{"compound": "Si(100)-(2×1), with one OH and one H on each dimer, and every OH on the same side of the row", "system": "surface Si atom (bonded to H and 2 Si, and to F of the adsorbate; 1.5 Å below the adsorbate-free surface's top heavy atom) beside reacted F2 (split into 2 × F (on Si)), coverage 0.85 per nm²", "method": "PBEsol ΔSCF on r²SCAN+rVV10 geometries", "remark": "other products may be lower", "core-level Si 2p3/2 binding energy (from the vacuum level of the adsorbate-free surface, calibrated to one measured line) [eV]": 104.87, "core-level Si 2p3/2 binding-energy shift (relative to the substrate's own line) [eV]": 1.16}
{"compound": "α-cristobalite SiO2 (101) with silanol number α_OH = 4.9 nm⁻² (single silanols)", "system": "surface Si atom (bonded to 3 O, and to S of the adsorbate; 1.2 Å below the adsorbate-free surface's top heavy atom) beside adsorbed atomic S, surface coverage 0.61 nm⁻²", "method": "r²SCAN ΔSCF on r²SCAN+rVV10 geometries", "remark": "its lab check passed, but had no case like this; at best metastable, as a reacted form is lower; a bond of the surface opens", "core-level Si 2p3/2 binding energy (from the vacuum level of the adsorbate-free surface, calibrated to one measured line) [eV]": 108.18, "core-level Si 2p3/2 binding-energy shift (relative to the substrate's own line) [eV]": -0.46, "initial-state part of the Si 2p3/2 shift (relative to the substrate's own line) [eV]": -0.13, "final-state (screening) part of the Si 2p3/2 shift (relative to the substrate's own line) [eV]": -0.33}
{"compound": "clean NiSi(010) surface (indexed in Pnma with b as the shortest axis)", "system": "Si atom (in F3Si; bonded to 3 F, and to Si of the surface) of reacted SiF4 (split into F3Si (on Si) and F (on Si)), surface coverage 0.89 nm⁻²", "method": "PBEsol ΔSCF on r²SCAN+rVV10 geometries", "remark": "its lab check passed, but had no case like this; the thin slab distorts; the surface is metastable, as it has a lower form; other products may be lower", "core-level Si 2p3/2 binding energy (from the Fermi level, calibrated to one measured line) [eV]": 102.12, "core-level Si 2p3/2 binding-energy shift (relative to the substrate's own line) [eV]": 2.35}
{"compound": "Si-terminated bare CoSi2(111) surface (outermost trilayer Si-Co-Si)", "system": "surface Si atom (bonded to 3 Co and Si, and to Co of the adsorbate; 0.1 Å above the adsorbate-free surface's top heavy atom) beside reacted Co(CO)3(NO) (split into C2CoNO3 (on Co and Si) and CO (on Co)), surface coverage 0.91 nm⁻²", "method": "RPBE ΔSCF on r²SCAN+rVV10 geometries", "remark": "its lab check passed, but had no case like this; other products may be lower", "core-level Si 2p3/2 binding energy (from the Fermi level, calibrated to one measured line) [eV]": 99.20, "core-level Si 2p3/2 binding-energy shift (relative to the substrate's own line) [eV]": -0.30}
{"compound": "a-Si3N4 surface at coverages of 4.3 nm⁻² for NH2 and 4.3 nm⁻² for NH", "system": "surface Si atom (bonded to 4 N; 3.6 Å below the adsorbate-free surface's top heavy atom) beside intact adsorbed BuNH2, surface coverage 0.86 nm⁻²", "method": "HSE06 ΔSCF on r²SCAN+rVV10 geometries", "remark": "its lab check passed, but had no case like this; one small patch, and a learned potential made the glass; the surface is metastable, as it has a lower form; a bond of the surface opens", "core-level Si 2p3/2 binding energy (from the vacuum level of the adsorbate-free surface, calibrated to one measured line) [eV]": 105.44, "core-level Si 2p3/2 binding-energy shift (relative to the substrate's own line) [eV]": 0.17}
{"compound": "Ir(111), with a quarter layer of O in fcc hollows (2×2)", "system": "Si atom (bonded to 3 N and H) of intact adsorbed SiH(NMe2)3, coverage 0.98 per nm²", "method": "PBEsol ΔSCF on r²SCAN+rVV10 geometries", "remark": "its lab check passed, but had no case like this; at best metastable, as a reacted form is lower", "core-level Si 2p3/2 binding energy (from the Fermi level, calibrated to one measured line) [eV]": 100.88}
{"compound": "bare Ru(0001)", "system": "Si atom (in SiH; bonded to H, and to 3 Ru of the surface) of reacted SiH3 (split into SiH (on Ru) and 2 × H (on Ru)), coverage 0.99 per nm²", "method": "r²SCAN ΔSCF on r²SCAN+rVV10 geometries", "remark": "its lab check passed, but had no case like this; other products may be lower", "core-level Si 2p3/2 binding energy (from the Fermi level, calibrated to one measured line) [eV]": 98.82}